Simulation summary

formula, space group, method, cell volume per atom [Å³/atom]
ordered Mg0.5Cd0.5SiAs2, "I-4, No. 82", r2SCAN, 23.6